Within DFT-LDA, SiGe (space group Cm) is found to have an energy relative to the Pmma order of 0.396 meV/atom.

Within GFN1-xTB (tight binding), SnSi (space group I2_12_12_1) (remark: doubtful: it relaxed to a cell whose proportions differ from the given one's by over 8%) is found to have an energy relative to the Pmma order of -44.39 meV/atom.

ZrNbN2 (space group Amm2) was studied in DFT (PBE) (remark: doubtful: it includes the strain energy of another functional's geometry), where its energy relative to the Pmma order equals -14.11 meV/atom.